Crystal, Symmetry, System, Method, Remark, Computed electronic band gap [eV], measured
B2Al3N4P, #119, -, GW (G0W0 from HSE06), -, 2.61, -
C7H5P, #7, -, rVV10, -, 2.59, -
Ni2PtCoFe2, #99, -, DFT-LDA, -, 0.00, -
MnNaSb2, #129, -, DFT (PBEsol), -, 0.00, -
Fe2S3N, #9, -, DFT (PBEsol), -, 0.00, -
NiFr2H4, #139, under 4.5 GPa, HSE06 hybrid DFT, -, 2.59, -
ordered K0.5Na0.5Sr0.5Ca0.5I3, #146, -, HSE06 hybrid DFT, -, 4.96, -
Zn4RuLa, #216, -, HISS+SOC, -, 0.00, -
MnV5B8, C2, -, HSE06 hybrid DFT, -, 0.00, -
LiTlBr2Cl2, Cm, -, B1WC, -, 2.61, -
Nb2MoSe4Te2, P3m1, -1.5% uniaxial strain along [1-100], rev-vdW-DF2, -, 0.00, -
Al2CdGeO6, #164, -, HSE06+D3(BJ), -, 0.41, -
Si3GeSn2, #156, "-3% (0001) biaxial strain, out-of-plane dimension fixed", vdW-DF-cx, -, 0.00, -
RuLaBa2O6, #148, +0.8% axial strain in the [1-100] direction, PBEsol+DMFT, "doubtful: the cells may differ in a second way, such as a distortion that only some of them made, so their differences needn't come from the stated change", 1.20, -
NbBaSb2, #166, -, HSE06 hybrid DFT, -, 0.00, -
ordered Cd0.4Zn0.6Se0.6Te0.4, #160, under 2 GPa, HSE06 hybrid DFT, -, 0.91, -
C14H4S12, #2, (010) plane strained biaxially by +1.2%, HSE06+D3(BJ), -, 2.01, -
Cd3PbS4, #6, (001) plane strained biaxially by +1.5%, HSE06 hybrid DFT, -, 1.64, -
C4H5NO3, #19, under 3 GPa, GW (G0W0 from r2SCAN), -, 7.12, -
Pb3P2Se6, #147, -2% axial strain in the [1-100] direction, r2SCAN meta-GGA, -, 0.97, -
AlNi4Y2Ge3, #115, -3% axial strain in the [100] direction, HSE06 hybrid DFT, -, 0.00, -
UWB4, Cmmm, "+3% biaxial strain in the (001) plane, other dimensions held", HSE06 hybrid DFT, -, 0.00, -
MgC2, #136, "+3% (100) biaxial strain, out-of-plane dimension fixed", r2SCAN meta-GGA, -, 3.12, -
BiZrEr, #129, under 4.5 GPa, HSE06 hybrid DFT, -, 0.00, -
P4SeO7, #2, under 8 GPa, rev-vdW-DF2, -, 2.75, -
In2Se5, #9, -2% axial strain in the [100] direction, r2SCANh, -, 2.01, -
InKBr3, #148, -, DD-PBE0, -, 2.81, -
PbO, Pnma, -, sX-LDA, -, 2.26, "PbO (α-PbO litharge, tetragonal, P4/nmm): band gap = 1.92 eV"
BiGaS, #12, "+1% (100) biaxial strain, out-of-plane dimension fixed", HSE06+D3, -, 0.81, -
In3GaAsSb3, R3m, -, HSE06 hybrid DFT, -, 0.00, -
Rh6Pt, C2/m, -0.8% uniaxial strain along [010], DFT (PBEsol), -, 0.00, -
Ni2Pt3CoSi3, #44, +1% axial strain in the [001] direction, DFT (PBEsol), -, 0.00, -